Calculated properties

1. gas-phase reaction ZnCl(O2CH) → ZnCl + O2CH: a collision-limit estimate on CCSD(T)//PBE0-D3(BJ) (remark: not checked against measurements; a large T1 diagnostic; the program warned about an electronic state) log10 of the upper limit to the high-pressure-limit rate constant (s⁻¹) at 200 °C -31.5, log10 of the upper limit to the high-pressure-limit rate constant (s⁻¹) at 300 °C -22.8, log10 of the upper limit to the high-pressure-limit rate constant (s⁻¹) at 400 °C -16.6
2. gas-phase reaction LaCp2(SMe) → LaCp2 + SMe: a collision-limit estimate on ωB97M-V//PBE0-D3(BJ) (remark: not checked against measurements) log10 of the upper limit to the high-pressure-limit rate constant (s⁻¹) at 200 °C -22.3, log10 of the upper limit to the high-pressure-limit rate constant (s⁻¹) at 300 °C -15.1, log10 of the upper limit to the high-pressure-limit rate constant (s⁻¹) at 400 °C -10.0
3. gas-phase reaction HfF(OMe)3 → Hf(OMe)3 + F: a collision-limit estimate on ωB97M(2)//PBE0-D3(BJ) (remark: not checked against measurements) log10 of the upper limit to the high-pressure-limit rate constant (s⁻¹) at 200 °C -54.6, log10 of the upper limit to the high-pressure-limit rate constant (s⁻¹) at 300 °C -41.9, log10 of the upper limit to the high-pressure-limit rate constant (s⁻¹) at 400 °C -33.0
4. gas-phase reaction Pt(PF3)4 → Pt(PF3)3 + PF3: a collision-limit estimate on CCSD(T)//PBE0-D3(BJ) (remark: not checked against measurements) log10 of the upper limit to the high-pressure-limit rate constant (s⁻¹) at 200 °C 8.2, log10 of the upper limit to the high-pressure-limit rate constant (s⁻¹) at 300 °C 10.4, log10 of the upper limit to the high-pressure-limit rate constant (s⁻¹) at 400 °C 11.9
5. gas-phase reaction Nb(SiH3)Cl4 → NbCl4 + SiH3: a collision-limit estimate on CCSD(T)//PBE0-D3(BJ) (remark: not checked against measurements) log10 of the upper limit to the high-pressure-limit rate constant (s⁻¹) at 200 °C 2.5
6. the gas-phase reaction Mo(Me-amd)3 → Mo(Me-amd)2 + Me-amd, Me-amd: N,N'-dimethylacetamidinato: a collision-limit estimate on ωB97M-V//PBE0-D3(BJ) (remark: not checked against measurements) log10 of the upper limit to the high-pressure-limit rate constant (s⁻¹) at 200 °C -18.1, log10 of the upper limit to the high-pressure-limit rate constant (s⁻¹) at 300 °C -11.3, log10 of the upper limit to the high-pressure-limit rate constant (s⁻¹) at 400 °C -6.6
7. gas-phase reaction ZrCl3(OSiH3) → ZrCl2(OSiH3) + Cl: a collision-limit estimate on CCSD(T)//PBE0-D3(BJ) (remark: not checked against measurements) log10 of the upper limit to the high-pressure-limit rate constant (s⁻¹) at 200 °C -35.3, log10 of the upper limit to the high-pressure-limit rate constant (s⁻¹) at 300 °C -26.1, log10 of the upper limit to the high-pressure-limit rate constant (s⁻¹) at 400 °C -19.6
8. the gas-phase reaction Ga(Me-amd)3 → Ga(Me-amd)2 + Me-amd, Me-amd: N,N'-dimethylacetamidinato: a collision-limit estimate on PBE0-D3(BJ) (remark: not checked against measurements) log10 of the upper limit to the high-pressure-limit rate constant (s⁻¹) at 200 °C -17.0, log10 of the upper limit to the high-pressure-limit rate constant (s⁻¹) at 300 °C -10.3, log10 of the upper limit to the high-pressure-limit rate constant (s⁻¹) at 400 °C -5.6
9. gas-phase reaction Fe(C6H6)(chd) → Fe(chd) + C6H6, chd: 1,3-cyclohexadiene: a collision-limit estimate on CCSD(T)//PBE0-D3(BJ) (remark: not checked against measurements; a large T1 diagnostic; the program warned about an electronic state) log10 of the upper limit to the high-pressure-limit rate constant (s⁻¹) at 200 °C -14.2, log10 of the upper limit to the high-pressure-limit rate constant (s⁻¹) at 300 °C -8.2, log10 of the upper limit to the high-pressure-limit rate constant (s⁻¹) at 400 °C -3.9
10. the gas-phase reaction Rh(C5Me5)(CO)2 → Rh(CO)2 + C5Me5: a collision-limit estimate on PBE0-D3(BJ) (remark: not checked against measurements) log10 of the upper limit to the high-pressure-limit rate constant (s⁻¹) at 200 °C -18.0, log10 of the upper limit to the high-pressure-limit rate constant (s⁻¹) at 300 °C -11.3, log10 of the upper limit to the high-pressure-limit rate constant (s⁻¹) at 400 °C -6.6
11. the gas-phase reaction Pt(C5Me5)2 → Pt(C5Me5) + C5Me5: a collision-limit estimate on ωB97M-V//PBE0-D3(BJ) (remark: not checked against measurements) log10 of the upper limit to the high-pressure-limit rate constant (s⁻¹) at 200 °C -16.2, log10 of the upper limit to the high-pressure-limit rate constant (s⁻¹) at 300 °C -9.8, log10 of the upper limit to the high-pressure-limit rate constant (s⁻¹) at 400 °C -5.2
12. gas-phase reaction Ca(Me-amd)2 → Ca(Me-amd) + Me-amd, Me-amd: N,N'-dimethylacetamidinato: a collision-limit estimate on ωB97M(2)//PBE0-D3(BJ) (remark: not checked against measurements) log10 of the upper limit to the high-pressure-limit rate constant (s⁻¹) at 200 °C -25.5, log10 of the upper limit to the high-pressure-limit rate constant (s⁻¹) at 300 °C -17.4, log10 of the upper limit to the high-pressure-limit rate constant (s⁻¹) at 400 °C -11.7
13. gas-phase reaction [Ga(SiH3)3]2 → 2 Ga(SiH3)3: a collision-limit estimate on PBE0-D3(BJ) (remark: not checked against measurements) log10 of the upper limit to the high-pressure-limit rate constant (s⁻¹) at 200 °C 7.5, log10 of the upper limit to the high-pressure-limit rate constant (s⁻¹) at 300 °C 9.6, log10 of the upper limit to the high-pressure-limit rate constant (s⁻¹) at 400 °C 11.0
14. the gas-phase reaction Al(OAc)3 → Al(OAc)2 + OAc: a collision-limit estimate on CCSD(T)//PBE0-D3(BJ) (remark: not checked against measurements; the program warned about an electronic state) log10 of the upper limit to the high-pressure-limit rate constant (s⁻¹) at 200 °C -44.0, log10 of the upper limit to the high-pressure-limit rate constant (s⁻¹) at 300 °C -32.7, log10 of the upper limit to the high-pressure-limit rate constant (s⁻¹) at 400 °C -24.8
15. gas-phase reaction TaF5(PH3) → TaF5 + PH3: a collision-limit estimate on PBE0-D3(BJ) (remark: not checked against measurements) log10 of the upper limit to the high-pressure-limit rate constant (s⁻¹) at 200 °C 10.7, log10 of the upper limit to the high-pressure-limit rate constant (s⁻¹) at 300 °C 11.7, log10 of the upper limit to the high-pressure-limit rate constant (s⁻¹) at 400 °C 12.4
16. gas-phase reaction [Mg(Me-amd)2]2 → 2 Mg(Me-amd)2, Me-amd: N,N'-dimethylacetamidinato: a collision-limit estimate on ωB97M(2)//PBE0-D3(BJ) (remark: not checked against measurements) log10 of the upper limit to the high-pressure-limit rate constant (s⁻¹) at 200 °C 5.0, log10 of the upper limit to the high-pressure-limit rate constant (s⁻¹) at 300 °C 7.5, log10 of the upper limit to the high-pressure-limit rate constant (s⁻¹) at 400 °C 9.3